Simulation summary

Crystal, System, Functional, Remark, "Electronic energy change of the reaction, ΔE [eV]", "Gibbs reaction energy at 200 °C, all gases at 1 bar each [eV]", "Gibbs reaction energy at 300 °C, all gases at 1 bar each [eV]", "Gibbs reaction energy at 400 °C, all gases at 1 bar each [eV]"
reaction Mo(CH2CHCH2)Cp(CO)2(g) + 3 CH3CH(CH3)OH(g) → Mo(s) + 3 CH3C(CH3)O(g) + 8/3 CH3CHCH2(g) + 2 CO(g), -, r2SCAN+rVV10//rev-vdW-DF2, "this method missed its lab check, putting depositions too far uphill", 3.05, -0.55, -1.22, -1.89
the reaction Ru(dmpd)2(g) + 7 N2H4(g) → Ru(s) + 14 HCN(g) + 18 H2(g), "dmpd: 2,4-dimethylpentadienyl", optB88-vdW//rev-vdW-DF2, "this method missed its lab check, putting depositions too far uphill", 16.23, -4.66, -8.01, -11.41
reaction 1/2 [IrCl3]2(g) + 1/2 SiH4(g) → Ir(s) + 1/2 SiHCl3(g) + 3/2 HCl(g), -, r2SCAN+rVV10//rev-vdW-DF2, "this method missed its lab check, putting depositions too far uphill", -3.28, -3.90, -4.03, -4.15